First-principles data

LAK on r2SCAN geometries predicts that a Zn atom (neighbours O at 1.88, 1.94, 1.95 and 2.36 Å; nearest metal Ga at 2.96 Å; 4.4 Å from the defect) at an O vacancy (charge +1; the missing O was bonded to 3 Ga; nearest metals Ga at 1.9 Å, Ga at 1.9 Å, Ga at 2.1 Å, Ga at 3.5 Å and Ga at 3.6 Å) in amorphous multicomponent oxide with In, Ga and Zn cations in a mole ratio of 1:3:2 (remark: a learned potential made the glass; this form is never the stable one in HSE06) has a local s spin magnetization inside the PAW sphere of 0.004 electrons, a p-projected spin density integrated over the atomic PAW sphere of 0.002 electrons and a d-orbital spin population in the atom's PAW sphere of 0.002 electrons.

HSE06 on r2SCAN geometries predicts that a Zn atom (neighbours O at 1.95, 1.97 and 1.98 Å; nearest metal Zn at 2.69 Å; 1.92 Å from the defect) at an O vacancy (charge +1; the missing O was bonded to 2 In and 2 Zn; nearest metals Zn at 1.9 Å, In at 2.2 Å, In at 2.3 Å, Zn at 2.5 Å and Zn at 3.2 Å) in amorphous InGaZnO4 (cooled at 270 K/ps) (remark: a learned potential made the glass; this form is never the stable one in HSE06) has a local s spin magnetization inside the PAW sphere of 0.032 electrons, a p-projected spin density integrated over the atomic PAW sphere of 0.032 electrons and a d-orbital spin population in the atom's PAW sphere of 0.005 electrons.

HSE06 on r2SCAN geometries gives an O atom (neighbours Ga at 1.85 Å (which has 3 O), In at 2.16 Å (4 O), In at 2.22 Å (5 O); 3.43 Å from the defect) at an O vacancy (charge +1; the missing O was bonded to 2 Ga and 1 Zn; nearest metals Zn at 1.8 Å, Ga at 1.8 Å, Ga at 2.9 Å, Ga at 3.2 Å and Ga at 3.2 Å) in amorphous multicomponent oxide with In, Ga and Zn cations in a mole ratio of 1:2:1 (remark: a learned potential made the glass; this form is never the stable one in HSE06) a local s spin magnetization inside the PAW sphere of 0.004 electrons and a p-projected spin density integrated over the atomic PAW sphere of 0.054 electrons.

HSE06 on r2SCAN geometries gives a Ga atom (neighbours O at 1.84, 1.85 and 1.87 Å; nearest metal Ga at 3.07 Å; 1.89 Å from the defect) with the most spin in its sphere at an O vacancy (charge +1; the missing O was bonded to 2 In and 2 Ga; nearest metals Ga at 1.8 Å, Ga at 1.9 Å, In at 2.6 Å, In at 2.9 Å and Ga at 3.4 Å) in amorphous In-Ga-O with In:Ga = 2:1 (remark: a learned potential made the glass; this form is never the stable one in HSE06) a local s spin magnetization inside the PAW sphere of 0.085 electrons, a p-projected spin density integrated over the atomic PAW sphere of 0.101 electrons and a d-orbital spin population in the atom's PAW sphere of 0.012 electrons.

HSE06 on r2SCAN geometries predicts that a Ga atom (neighbours O at 1.84, 1.85, 1.89 and 1.89 Å; nearest metal Zn at 2.76 Å; 3.62 Å from the defect) at interstitial H (charge 0; as H on metal; nearest metals Zn at 1.8 Å, Zn at 1.9 Å, Zn at 3.0 Å, Ga at 3.2 Å and Zn at 3.3 Å) in amorphous Ga-Zn-O with Ga:Zn = 1:1 (remark: a learned potential made the glass; the structure isn't a minimum in HSE06; this form is never the stable one in HSE06) has a local s spin magnetization inside the PAW sphere of -0.001 electrons, a p-projected spin density integrated over the atomic PAW sphere of -0.001 electrons and a d-orbital spin population in the atom's PAW sphere of 0.002 electrons.

r2SCAN meta-GGA predicts that an O atom (neighbours Ga at 1.88 Å (which has 4 O), Zn at 2.12 Å (4 O), In at 2.19 Å (5 O), In at 2.25 Å (4 O); 3.18 Å from the defect) at an O vacancy (charge +1; the missing O was bonded to 2 In and 1 Ga; nearest metals In at 2.3 Å, In at 2.4 Å, Ga at 2.9 Å, In at 3.0 Å and Zn at 3.4 Å) in amorphous multicomponent oxide with In, Ga and Zn cations in a mole ratio of 2:3:1 (remark: a learned potential made the glass; it may ionize in a larger cell; this form is never the stable one in HSE06) has a local s spin magnetization inside the PAW sphere of 0.011 electrons and a p-projected spin density integrated over the atomic PAW sphere of 0.051 electrons.

HSE06 on r2SCAN geometries gives a Zn atom (neighbours O at 1.87, 1.94 and 2.02 Å; nearest metal Ga at 2.63 Å; 1.96 Å from the defect) at an O vacancy (charge +1; the missing O was bonded to 2 In, 1 Ga and 1 Zn; nearest metals Ga at 1.8 Å, Zn at 2.0 Å, In at 2.5 Å, In at 3.0 Å and Ga at 3.5 Å) in amorphous In-Ga-Zn oxide (In:Ga:Zn = 5:1:3) (remark: a learned potential made the glass; this form is never the stable one in HSE06) a local s spin magnetization inside the PAW sphere of 0.033 electrons, a p-projected spin density integrated over the atomic PAW sphere of 0.057 electrons and a d-orbital spin population in the atom's PAW sphere of 0.019 electrons.

LAK on r2SCAN geometries gives a Ga atom (neighbours O at 1.88, 1.88 and 1.89 Å; nearest metal Ga at 2.80 Å; 2.16 Å from the defect) with the most spin in its sphere at an O vacancy holding one H (charge 0; as H on metal; the missing O was bonded to 3 Ga; nearest metals Ga at 1.7 Å, Ga at 2.2 Å, Ga at 2.4 Å, Ga at 3.1 Å and Zn at 3.5 Å) in amorphous Ga-Zn-O with Ga:Zn = 5:1 (remark: a learned potential made the glass; this form is never the stable one in HSE06) a local s spin magnetization inside the PAW sphere of 0.198 electrons, a p-projected spin density integrated over the atomic PAW sphere of 0.129 electrons and a d-orbital spin population in the atom's PAW sphere of 0.001 electrons.